Simulation summary

Calculations on NiCu$_{5}$Al$_{4}$ intermetallic [P3m1] with r2SCAN (remark: doubtful: the cells may be in different spin or electronic states, so their differences needn't come from the stated change) yield a DOS near E$_{F}$ (about ±0.4 eV) of 0.463 states/eV per atom.